compound	symmetry	case	theory	formation enthalpy [eV atom⁻¹]	lab value
Sc2IrZn	Fm-3m	-	PBEsol	-0.71	-
Rb2BaCu	P-3m1	-	r2SCAN	0.01	-
HfSeS2	P21/m	-	HSE06+D3	-1.29	-
Sc2Au5Al	P4/mmm	-	r2SCAN	-0.62	-
GaSbSe3	R3m	-	r2SCAN+rVV10	-0.42	-
AgSi2As3	Cc	-	HSE06+D3	0.01	-
Be2TeSe	I-42d	-	r2SCAN+rVV10	-0.68	-
MnCrN2	P4/mmm	-	r2SCAN	-0.72	-
K2Sn2O3	I213	-	r2SCAN	-1.59	-
Ga4O3(AsO4)2	P1	-	r2SCAN+D4	-1.75	-
Pb4Zr3TiO12	P21	-	HSE06	-2.48	-
Hf3ZrN4	Pm-3m	-	r2SCAN	-1.92	-
Ba3LaV4O12	Im-3m	-	r2SCAN	-3.06	-
LaBi5O9	Cm	-	r2SCAN+rVV10	-1.70	-
SnSe	P-43m	no spin	r2SCAN	-0.41	SnSe (Pnma): formation enthalpy -21.7 kcal/mol, or -0.471 eV/atom (298 K, hot-zone calorimetry)
Pt2Te	Cmcm	-	r2SCAN+D4	-0.17	-
LaBO3	Cmcm	-	r2SCAN	-3.30	-
Ca3YO4	Cmmm	-	r2SCAN	-3.15	-
SrNd2B15H2	I4/mmm	-	r2SCAN	-0.51	-
SiC2	R-3m	-	r2SCAN	0.73	-
Pb3(AsO4)2	C2/c	no spin	r2SCAN	-1.45	Pb3(AsO4)2 (P21/c): formation enthalpy -1780.2 kJ/mol, or -1.4193 eV/atom (298 K)
Ca3YSi4	Pmm2	-	r2SCAN	-0.66	-
MgHf(BO3)2	R-3	-	r2SCAN+rVV10	-3.11	-
HgCd2Pt3Te6Cl6	P-31m	-	r2SCAN+rVV10	-0.80	-
Ho3AsSeS	C2/m	-	r2SCAN+rVV10	-2.09	-
Sb4Si3O12	C2	-	r2SCAN	-2.10	-
CaAgO2	Cmce	-	r2SCAN	-1.74	-
LaSc2IrTe6	Cmc21	-	HSE06	-1.21	-
MgVSiO4	P4122	-	r2SCAN+U	-2.86	-
Pb4MgSe5	I4/m	-	r2SCAN+rVV10	-0.80	-
HfPN	P4/nmm	-	PBEsol	-1.24	-
HfTa2N	Immm	-	rev-vdW-DF2	-0.73	-